Computed values

Q: What does TASK give for near-interfacial V_O in an amorphous SiO2/InGaZnO4 bilayer, both layers amorphous (0.8 Å into the amorphous InGaZnO4 from interface 1) (remark: one site in one model; one charge is only metastable; the glass itself may hold the carrier; a lower structure may be missing; the same calculation in HSE06 missed its lab check)?
A: The (+2/+1) charge transition level above the VBM of amorphous InGaZnO4 is 2.68 eV.

Q: What does TASK give for an O vacancy with added NH near the a-Al2O3/a-InGaZnO4 interface (0.7 Å into the amorphous InGaZnO4 from interface 2) (remark: one site in one model; the glass itself may hold the carrier; the passivant doesn't stay bonded at the defect; includes a wider rearrangement of the stack; the same calculation in HSE06 missed its lab check)?
A: The (+2/0) charge transition level above the VBM of amorphous InGaZnO4 is 0.28 eV.